{"compound": "unsupported 6-cation-layer (001) slab cleaved from ferroelectric o-HfO2 (Pca21)", "system": "polarization along the c axis, 1×2 cell, 2 added OH⁻ ions on the positive face and 2 added H⁺ ions on the negative face, 1 Nb_Hf with 1 N_O in the 52 Å² cell, dopants in the outer cation layer of the negative polar surface", "method": "LDA on r2SCAN+rVV10 geometries", "remark": "not checked against measurements", "Nb incorporation energy from monoclinic NbON with monoclinic HfO2 formed [eV per Nb]": -0.607}